compound	symmetry	case	method	result
GeSi<sub>13</sub>	#8	-	PBEsol	calculated maximum gap around the Fermi energy 0.395 eV; calculated highest occupied to lowest unoccupied eigenvalue gap 0.395 eV
MgO<sub>7</sub>Zn<sub>6</sub>	#8	neutral V<sub>Zn</sub> (site 4 of 6), 28-atom cell	HSE06	calculated maximum gap around the Fermi energy 1.482 eV; calculated highest occupied to lowest unoccupied eigenvalue gap 0.208 eV; total magnetic moment per cell 2 μB; highest spin magnetic moment among all atomic sites 0.444 μB
HMnNiO3	Cmc21	neutral Li interstitial, 24-atom cell	r²SCAN0	calculated maximum gap around the Fermi energy 1.327 eV; total magnetic moment per cell 0.997 μB; highest spin magnetic moment among all atomic sites 4.490 μB
Cs<sub>2</sub>F<sub>6</sub>NaTl	#225	-	HSE06	calculated maximum gap around the Fermi energy 5.660 eV; calculated highest occupied to lowest unoccupied eigenvalue gap 5.660 eV